LaMn2Ge2 in I4/mmm, point defect As_Ge, substituted fraction x = 1/10 by DFT (PBEsol) => average DOS within approximately ±0.4 eV of the Fermi level 0.663 states/eV per atom, DOS spin polarization near E_F -20.45 %, net spin magnetic moment per cell 18.65 Bohr magnetons, maximum local spin moment 1.955 Bohr magnetons
BaPtSb in P-6m2 by r2SCAN meta-GGA (remark: doubtful) => average DOS within approximately ±0.4 eV of the Fermi level 0.531 states/eV per atom
Pt3Se4Te2 in P3m1, point defect As_Te (site 1 of 2), substituted fraction x = 1/8 by DFT (PBE) => average DOS within approximately ±0.4 eV of the Fermi level 0.278 states/eV per atom
TiMoAl10 in P312, neutral Al vacancy (site 3 of 5), 36-atom cell by DFT (PBE) (remark: doubtful) => average DOS within approximately ±0.4 eV of the Fermi level 0.591 states/eV per atom
A15 Nb3Pb, point defect Al_Pb, substituted fraction x = 1/8 by DFT (PBEsol) => average DOS within approximately ±0.4 eV of the Fermi level 1.148 states/eV per atom
Zr4Nb2SiCN4 in Cm by DFT (PBEsol) => average DOS within approximately ±0.4 eV of the Fermi level 0.454 states/eV per atom
HfMoSi2C4 in P3m1, neutral point defect Va_C (next to 1 Mo and 3 Si), calculated in a cell of 32 atoms by DFT-LDA (remark: doubtful) => average DOS within approximately ±0.4 eV of the Fermi level 0.237 states/eV per atom
NiAs-type chromium antimonide by DFT (PBE) => average DOS within approximately ±0.4 eV of the Fermi level 0.566 states/eV per atom, DOS spin polarization near E_F 36.70 %, maximum local spin moment 2.851 Bohr magnetons [observed: ordered moment 2.7 μB (for Cr, 298 K, neutron diffraction)]
delta′-niobium nitride by DFT-LDA => average DOS within approximately ±0.4 eV of the Fermi level 0.206 states/eV per atom
TiMoS3Se in P3m1, neutral point defect Se_S (site 1 of 6), calculated in a cell of 36 atoms by rev-vdW-DF2 => average DOS within approximately ±0.4 eV of the Fermi level 0.280 states/eV per atom
CGe2Si5 in R3m by WC => average DOS within approximately ±0.4 eV of the Fermi level 0.100 states/eV per atom
pyrite-type palladium diselenide, point defect S_Se, substituted fraction x = 1/16 by r2SCAN+rVV10 => average DOS within approximately ±0.4 eV of the Fermi level 0.556 states/eV per atom
SnPtTe4 in P2/m, Ga substituting for Sn, 1 in 4 by optB88-vdW => average DOS within approximately ±0.4 eV of the Fermi level 0.369 states/eV per atom
Sn2Si3C2Ge3 in Cm, neutral point defect Ge_Sn (4-fold site), calculated in a cell of 30 atoms by r2SCAN meta-GGA => average DOS within approximately ±0.4 eV of the Fermi level 0.124 states/eV per atom
AgAl5 in P2/m by r2SCAN meta-GGA => average DOS within approximately ±0.4 eV of the Fermi level 0.335 states/eV per atom
ScLiSn in F-43m, neutral point defect Sc_Sn, calculated in a cell of 24 atoms by DFT (PBEsol) => average DOS within approximately ±0.4 eV of the Fermi level 0.590 states/eV per atom
TiMoN2 in P3m1, point defect O_N (site 2 of 4), with 25% oxygen by r2SCAN meta-GGA (remark: doubtful: the average over energy may be far from the value at the Fermi level itself, and can even change the other way) => average DOS within approximately ±0.4 eV of the Fermi level 0.488 states/eV per atom
CsEuSi4 in Pmmm, point defect Sn_Si (8-fold site), substituted fraction x = 1/16 by r2SCAN meta-GGA => average DOS within approximately ±0.4 eV of the Fermi level 1.019 states/eV per atom, DOS spin polarization near E_F 69.26 %, net spin magnetic moment per cell 27.7 Bohr magnetons, maximum local spin moment 6.706 Bohr magnetons
NbSSe in Pm, point defect Bi_Nb (next to 2 S and 4 Se), with 25% bismuth by DFT-LDA => average DOS within approximately ±0.4 eV of the Fermi level 0.496 states/eV per atom
ZrMoS4 in P-6m2 by r2SCAN meta-GGA => average DOS within approximately ±0.4 eV of the Fermi level 0.157 states/eV per atom
LaHg in P4/mmm, (001) biaxial strain, ε_∥ = +3% by DFT (PBEsol) => average DOS within approximately ±0.4 eV of the Fermi level 1.133 states/eV per atom
B1 hafnium nitride by WC => average DOS within approximately ±0.4 eV of the Fermi level 0.291 states/eV per atom
Ru3IrO8 in C2/m, neutral point defect Va_O (site 3 of 3), calculated in a cell of 24 atoms by r2SCAN meta-GGA => average DOS within approximately ±0.4 eV of the Fermi level 0.547 states/eV per atom
GeSi3C3Sn in P3m1, neutral point defect Va_C (site 1 of 3), -1.5% biaxial strain in the (0001) plane of the ordered structure, 32-atom supercell by DFT (PBEsol) => average DOS within approximately ±0.4 eV of the Fermi level 0.143 states/eV per atom